Calculated properties

Calculations on a (100)-oriented Pd3W surface [#59] (4.5 Å film) with MS-PBEl yield a vacuum work function of 4.98 eV.